DFT results

With transition-state theory on optB88-vdW//r²SCAN+rVV10 (no better than guessing on published processes), we obtain for the initial uptake of tetrakis(ethylmethylamido)hafnium with no inhibitor on bare Cu(111) versus hydroxylated wurtzite ZnO(0001), with 5.6 bridging OH per nm² (precursor at 10 Pa) (remark: r2SCAN+rVV10 missed its lab check on sticking probabilities; first steps on ideal surfaces, not a film's selectivity; this approach missed its lab check on selectivity; uptake on Cu(111) may be too high; uptake on ZnO may be too high) a log10 of the uptake rate on Cu(111) over that on ZnO (150 °C) of 0.0, a log10 of the uptake rate on Cu(111) over that on ZnO (250 °C) of 0.0 and a log10 of the uptake rate on Cu(111) over that on ZnO (350 °C) of -0.3.